| compound | system | theory | remark | result |
|---|---|---|---|---|
| near-interface oxygen vacancy in a-SiO2/a-InGaZnO4, structural model 2 | mixed In/Si/Zn coordination (1/1/1), 0.5 Å inside a-InGaZnO4 from interface 1 | r2SCAN | one site in one model; one charge is only metastable; the glass itself may hold the carrier; includes a wider rearrangement of the stack; not converged with the cell's size; a lower structure may be missing; the same calculation in HSE06 missed its lab check | +2/+1 CTL referenced to the VBM of amorphous InGaZnO4 2.15 eV; +2/0 CTL referenced to the VBM of amorphous InGaZnO4 1.91 eV |
| O-deficient site (V_O) with added S close to the a-Al2O3/a-InGaZnO4 interface | 0.7 Å into the a-InGaZnO4 from interface 2 | HSE06 | one site in one model; a metastable level; a nearby site is lower; a lower state of another sort isn't counted; includes a wider rearrangement of the stack; an unsure charge correction; this method missed its lab check | +3/+2 CTL referenced to the VBM of amorphous InGaZnO4 1.31 eV |